Computed values

Compound  Symmetry  Theory  Result
NbMoS4  R3m  GFN1-xTB (tight binding)  DOS within ~0.2 eV of E_F 0.746 states/eV per atom
HfZr₃O₈  C222  GGA-PBE  electron effective mass 0.64 m_0